DFT results

compound	system	method	remark	result
the gas-phase reaction WEt5 → WEt4 + Et	-	a collision-limit estimate on r²SCAN-D4//PBE0-D3(BJ)	not checked against measurements	log10 of an upper bound on the high-pressure rate constant in s⁻¹ (200 °C) 5.4; log10 of an upper bound on the high-pressure rate constant in s⁻¹ (300 °C) 8.0; log10 of an upper bound on the high-pressure rate constant in s⁻¹ (400 °C) 9.7
gas-phase reaction ZnCl(OMe) → Zn(OMe) + Cl	-	a collision-limit estimate on PBE0-D3(BJ)	not checked against measurements	log10 of an upper bound on the high-pressure rate constant in s⁻¹ (200 °C) -30.4; log10 of an upper bound on the high-pressure rate constant in s⁻¹ (300 °C) -22.2; log10 of an upper bound on the high-pressure rate constant in s⁻¹ (400 °C) -16.4
gas-phase reaction PH2(NH2) → PH2 + NH2	-	a collision-limit estimate on r²SCAN-D4//PBE0-D3(BJ)	not checked against measurements	log10 of an upper bound on the high-pressure rate constant in s⁻¹ (200 °C) -14.7; log10 of an upper bound on the high-pressure rate constant in s⁻¹ (300 °C) -9.1; log10 of an upper bound on the high-pressure rate constant in s⁻¹ (400 °C) -5.1
gas-phase reaction AsMe2 → AsMe + Me	-	a collision-limit estimate on r²SCAN-D4//PBE0-D3(BJ)	not checked against measurements	log10 of an upper bound on the high-pressure rate constant in s⁻¹ (200 °C) -8.6; log10 of an upper bound on the high-pressure rate constant in s⁻¹ (300 °C) -4.1; log10 of an upper bound on the high-pressure rate constant in s⁻¹ (400 °C) -0.9
gas-phase reaction SiCl3(NEt2) → SiCl2(NEt2) + Cl	-	a collision-limit estimate on CCSD(T)//PBE0-D3(BJ)	not checked against measurements	log10 of an upper bound on the high-pressure rate constant in s⁻¹ (200 °C) -33.2; log10 of an upper bound on the high-pressure rate constant in s⁻¹ (300 °C) -24.4; log10 of an upper bound on the high-pressure rate constant in s⁻¹ (400 °C) -18.2
the gas-phase reaction Zn(NCO)2 → Zn(NCO) + NCO	-	a collision-limit estimate on ωB97M-V//PBE0-D3(BJ)	not checked against measurements	log10 of an upper bound on the high-pressure rate constant in s⁻¹ (200 °C) -28.5; log10 of an upper bound on the high-pressure rate constant in s⁻¹ (300 °C) -20.3; log10 of an upper bound on the high-pressure rate constant in s⁻¹ (400 °C) -14.5
gas-phase reaction [ZnCl(OEt)]2 → 2 ZnCl(OEt)	-	a collision-limit estimate on CCSD(T)//PBE0-D3(BJ)	not checked against measurements	log10 of an upper bound on the high-pressure rate constant in s⁻¹ (200 °C) -3.2; log10 of an upper bound on the high-pressure rate constant in s⁻¹ (300 °C) 0.8; log10 of an upper bound on the high-pressure rate constant in s⁻¹ (400 °C) 3.6
gas-phase reaction TaCl4(OCH2CF3) → TaCl4 + OCH2CF3	-	a collision-limit estimate on PBE0-D3(BJ)	not checked against measurements	log10 of an upper bound on the high-pressure rate constant in s⁻¹ (200 °C) -20.8; log10 of an upper bound on the high-pressure rate constant in s⁻¹ (300 °C) -13.6; log10 of an upper bound on the high-pressure rate constant in s⁻¹ (400 °C) -8.6
gas-phase reaction TaCl5(AsH3) → TaCl5 + AsH3	-	a collision-limit estimate on ωB97M-V//PBE0-D3(BJ)	not checked against measurements	log10 of an upper bound on the high-pressure rate constant in s⁻¹ (200 °C) 12.8
gas-phase reaction Rh(hfac)(cod) → Rh(hfac) + cod	cod: 1,5-cyclooctadiene, hfac: hexafluoroacetylacetonato	a collision-limit estimate on ωB97M(2)//PBE0-D3(BJ)	not checked against measurements; the functionals disagree widely; a ground state's spin is unsure	log10 of an upper bound on the high-pressure rate constant in s⁻¹ (200 °C) -24.1; log10 of an upper bound on the high-pressure rate constant in s⁻¹ (300 °C) -16.1; log10 of an upper bound on the high-pressure rate constant in s⁻¹ (400 °C) -10.5
gas-phase reaction W(nPr)F5 → WF5 + nPr	-	a collision-limit estimate on PBE0-D3(BJ)	not checked against measurements	log10 of an upper bound on the high-pressure rate constant in s⁻¹ (200 °C) -0.2; log10 of an upper bound on the high-pressure rate constant in s⁻¹ (300 °C) 3.4; log10 of an upper bound on the high-pressure rate constant in s⁻¹ (400 °C) 6.0
gas-phase reaction InCl2(OSiMe3) → InCl2 + OSiMe3	-	a collision-limit estimate on ωB97M(2)//PBE0-D3(BJ)	not checked against measurements	log10 of an upper bound on the high-pressure rate constant in s⁻¹ (200 °C) -21.2; log10 of an upper bound on the high-pressure rate constant in s⁻¹ (300 °C) -14.0; log10 of an upper bound on the high-pressure rate constant in s⁻¹ (400 °C) -9.0
gas-phase reaction SnMe2Cl2 → SnMe2Cl + Cl	-	a collision-limit estimate on PBE0-D3(BJ)	not checked against measurements	log10 of an upper bound on the high-pressure rate constant in s⁻¹ (200 °C) -25.9; log10 of an upper bound on the high-pressure rate constant in s⁻¹ (300 °C) -18.4; log10 of an upper bound on the high-pressure rate constant in s⁻¹ (400 °C) -13.1
the gas-phase reaction SbMe2(nPr) → SbMe2 + nPr	-	a collision-limit estimate on CCSD(T)//PBE0-D3(BJ)	not checked against measurements	log10 of an upper bound on the high-pressure rate constant in s⁻¹ (200 °C) -7.0; log10 of an upper bound on the high-pressure rate constant in s⁻¹ (300 °C) -2.4; log10 of an upper bound on the high-pressure rate constant in s⁻¹ (400 °C) 0.9
the gas-phase reaction SeH(tBu) → SeH + tBu	-	a collision-limit estimate on ωB97M-V//PBE0-D3(BJ)	not checked against measurements	log10 of an upper bound on the high-pressure rate constant in s⁻¹ (200 °C) -8.6; log10 of an upper bound on the high-pressure rate constant in s⁻¹ (300 °C) -3.9; log10 of an upper bound on the high-pressure rate constant in s⁻¹ (400 °C) -0.6
gas-phase reaction Sb(iPr)3 → Sb(iPr)2 + iPr	-	a collision-limit estimate on PBE0-D3(BJ)	not checked against measurements	log10 of an upper bound on the high-pressure rate constant in s⁻¹ (200 °C) -2.6; log10 of an upper bound on the high-pressure rate constant in s⁻¹ (300 °C) 1.4; log10 of an upper bound on the high-pressure rate constant in s⁻¹ (400 °C) 4.2
gas-phase reaction [Mg(OiPr)2]2 → 2 Mg(OiPr)2	-	a collision-limit estimate on r²SCAN-D4//PBE0-D3(BJ)	not checked against measurements	log10 of an upper bound on the high-pressure rate constant in s⁻¹ (200 °C) -11.7; log10 of an upper bound on the high-pressure rate constant in s⁻¹ (300 °C) -6.0; log10 of an upper bound on the high-pressure rate constant in s⁻¹ (400 °C) -2.0
gas-phase reaction As(nPr)3 → As(nPr)2 + nPr	-	a collision-limit estimate on r²SCAN-D4//PBE0-D3(BJ)	not checked against measurements	log10 of an upper bound on the high-pressure rate constant in s⁻¹ (200 °C) -5.6; log10 of an upper bound on the high-pressure rate constant in s⁻¹ (300 °C) -1.0; log10 of an upper bound on the high-pressure rate constant in s⁻¹ (400 °C) 2.3
gas-phase reaction CoCl(CO)4 → CoCl(CO)3 + CO	-	a collision-limit estimate on r²SCAN-D4//PBE0-D3(BJ)	not checked against measurements; a ground state's spin is unsure; at the collision or kT/h limit	log10 of an upper bound on the high-pressure rate constant in s⁻¹ (400 °C) 13.1
gas-phase reaction [ZnHF]2 → 2 ZnHF	-	a collision-limit estimate on r²SCAN-D4//PBE0-D3(BJ)	not checked against measurements	log10 of an upper bound on the high-pressure rate constant in s⁻¹ (200 °C) 2.5; log10 of an upper bound on the high-pressure rate constant in s⁻¹ (300 °C) 4.9; log10 of an upper bound on the high-pressure rate constant in s⁻¹ (400 °C) 6.6
the gas-phase reaction ZrCl3 → ZrCl2 + Cl	-	a collision-limit estimate on PBE0-D3(BJ)	not checked against measurements; a ground state's spin is unsure	log10 of an upper bound on the high-pressure rate constant in s⁻¹ (200 °C) -39.1; log10 of an upper bound on the high-pressure rate constant in s⁻¹ (300 °C) -29.3; log10 of an upper bound on the high-pressure rate constant in s⁻¹ (400 °C) -22.4
the gas-phase reaction GaMe2(OSiH3) → GaMe(OSiH3) + Me	-	a collision-limit estimate on CCSD(T)//PBE0-D3(BJ)	not checked against measurements	log10 of an upper bound on the high-pressure rate constant in s⁻¹ (200 °C) -17.1; log10 of an upper bound on the high-pressure rate constant in s⁻¹ (300 °C) -11.0; log10 of an upper bound on the high-pressure rate constant in s⁻¹ (400 °C) -6.7
gas-phase reaction GaH2(NEt2) → GaH2 + NEt2	-	a collision-limit estimate on PBE0-D3(BJ)	not checked against measurements	log10 of an upper bound on the high-pressure rate constant in s⁻¹ (200 °C) -16.2; log10 of an upper bound on the high-pressure rate constant in s⁻¹ (300 °C) -10.1; log10 of an upper bound on the high-pressure rate constant in s⁻¹ (400 °C) -5.8
the gas-phase reaction PBr3 → PBr2 + Br	-	a collision-limit estimate on ωB97M-V//PBE0-D3(BJ)	not checked against measurements	log10 of an upper bound on the high-pressure rate constant in s⁻¹ (200 °C) -10.0; log10 of an upper bound on the high-pressure rate constant in s⁻¹ (300 °C) -5.4; log10 of an upper bound on the high-pressure rate constant in s⁻¹ (400 °C) -2.1
the gas-phase reaction GaBr2 → GaBr + Br	-	a collision-limit estimate on r²SCAN-D4//PBE0-D3(BJ)	not checked against measurements	log10 of an upper bound on the high-pressure rate constant in s⁻¹ (200 °C) -3.8; log10 of an upper bound on the high-pressure rate constant in s⁻¹ (300 °C) -0.5; log10 of an upper bound on the high-pressure rate constant in s⁻¹ (400 °C) 1.8
gas-phase reaction HfCl2(NH2)2 → HfCl2(NH2) + NH2	-	a collision-limit estimate on r²SCAN-D4//PBE0-D3(BJ)	not checked against measurements	log10 of an upper bound on the high-pressure rate constant in s⁻¹ (200 °C) -29.0; log10 of an upper bound on the high-pressure rate constant in s⁻¹ (300 °C) -20.9; log10 of an upper bound on the high-pressure rate constant in s⁻¹ (400 °C) -15.2
gas-phase reaction Mo(OMe)4 → Mo(OMe)3 + OMe	-	a collision-limit estimate on r²SCAN-D4//PBE0-D3(BJ)	not checked against measurements; a ground state's spin is unsure	log10 of an upper bound on the high-pressure rate constant in s⁻¹ (200 °C) -13.6; log10 of an upper bound on the high-pressure rate constant in s⁻¹ (300 °C) -7.8; log10 of an upper bound on the high-pressure rate constant in s⁻¹ (400 °C) -3.7
the gas-phase reaction [ZnH(NMe2)]2 → 2 ZnH(NMe2)	-	a collision-limit estimate on ωB97M-V//PBE0-D3(BJ)	not checked against measurements	log10 of an upper bound on the high-pressure rate constant in s⁻¹ (200 °C) 3.9; log10 of an upper bound on the high-pressure rate constant in s⁻¹ (300 °C) 6.5; log10 of an upper bound on the high-pressure rate constant in s⁻¹ (400 °C) 8.2
the gas-phase reaction BMe3(NHMe2) → BMe3 + HNMe2	-	a collision-limit estimate on PBE0-D3(BJ)	not checked against measurements	log10 of an upper bound on the high-pressure rate constant in s⁻¹ (200 °C) 11.4; log10 of an upper bound on the high-pressure rate constant in s⁻¹ (300 °C) 12.8
gas-phase reaction CoCp(CO)(NMe3) → CoCp(NMe3) + CO	-	a collision-limit estimate on CCSD(T)//PBE0-D3(BJ)	not checked against measurements; a ground state's spin is unsure	log10 of an upper bound on the high-pressure rate constant in s⁻¹ (200 °C) 5.1; log10 of an upper bound on the high-pressure rate constant in s⁻¹ (300 °C) 7.3; log10 of an upper bound on the high-pressure rate constant in s⁻¹ (400 °C) 8.8
gas-phase reaction Co(SiH3)(CO)4 → Co(CO)4 + SiH3	-	a collision-limit estimate on ωB97M-V//PBE0-D3(BJ)	not checked against measurements	log10 of an upper bound on the high-pressure rate constant in s⁻¹ (200 °C) -5.9; log10 of an upper bound on the high-pressure rate constant in s⁻¹ (300 °C) -1.5; log10 of an upper bound on the high-pressure rate constant in s⁻¹ (400 °C) 1.5
gas-phase reaction TiCl3(Me-amd) → TiCl2(Me-amd) + Cl	Me-amd: N,N'-dimethylacetamidinato	a collision-limit estimate on ωB97M-V//PBE0-D3(BJ)	not checked against measurements	log10 of an upper bound on the high-pressure rate constant in s⁻¹ (200 °C) -17.1; log10 of an upper bound on the high-pressure rate constant in s⁻¹ (300 °C) -11.3; log10 of an upper bound on the high-pressure rate constant in s⁻¹ (400 °C) -7.1